DFT results

SnSi3 (space group P1), neutral Si vacancy (site 5 of 6), 32-atom cell, Si-rich by DFT-PBEsol -> formation enthalpy 2.11 eV
MnPt2Zn8(010) surface (space group Immm), 10.5 Å thick film by HISS (remark: not the ground state) -> net magnetic moment μ 0.39 Bohr magnetons per atom
Rb5RhSeO2 (space group P4/mmm), neutral Se vacancy defect (v_Se), supercell size: 36 atoms by DFT-r2SCAN -> mean outward displacement of first-shell atoms from the defect site 0.125 Å, greatest distance moved by any host atom 0.152 Å
YScCS (space group R3m), (11-20) surface, 3.6 Å film by EV93 -> computed bandgap 1.26 eV
NaCl-type hafnium(IV) carbide, Re on the Hf site (Re_Hf), substitution level 1/16 by SOGGA -> density of states within about 0.4 eV of the Fermi energy 0.268 states/eV per atom
iron(II) diphosphate(010) surface (space group P2_1/c), 9.8 Å thick film by DFT-HSE06 -> largest atomic spin magnetic moment 3.580 μB
MoCu3RuNi3 (space group Pmm2) by r²SCAN+rVV10 -> mean atomic volume 11.9 Å³ per atom
BaOsF6 (space group R-3m), Ca on the Ba site (Ca_Ba), substitution level 1/4 by DFT-PBEsol -> total magnetization of the cell 8 μB, largest atomic spin magnetic moment 1.151 μB
SrRhGe3 (space group I4mm), neutral Sr vacancy defect (v_Sr), supercell size: 25 atoms by DFT-HSE06 -> density of states within about 0.4 eV of the Fermi energy 0.398 states/eV per atom
SrScAs(100) surface (space group I4/mmm), 6.6 Å thick film by r²SCAN+SOC -> E_vac − E_F 3.01 eV
Sr4Mg3Al (space group P4/mmm), neutral Mg-on-Sr antisite (8-fold site), 32-atom cell, from the pure elements by AM05 (remark: doubtful: it includes the strain energy of another functional's geometry) -> formation enthalpy 0.76 eV
Mo3Ru2Ni (space group P-6m2), neutral Ru vacancy defect (v_Ru), supercell size: 54 atoms, reference: pure elements by DFT-PBEsol -> formation enthalpy 3.01 eV
LiTlZnSe2(010) surface (space group C2/m), 6.2 Å thick film by DFT (LDA) -> computed bandgap 1.62 eV
Ti2Sn3S10 (space group P-3m1), neutral S vacancy (site 2 of 5), 45-atom cell by r²SCAN+D3(BJ) -> mean outward displacement of first-shell atoms from the defect site 0.006 Å, greatest distance moved by any host atom 0.684 Å
yttrium disilicide, (110) slab, thickness ~8 Å, Sc replacing the outermost Y atoms by rev-vdW-DF2 -> density of states within about 0.2 eV of the Fermi energy 0.444 states/eV per atom
ordered Cs0.5K0.5TlSe2 (space group I422) by DFT-PBEsol -> bulk elastic modulus 20 GPa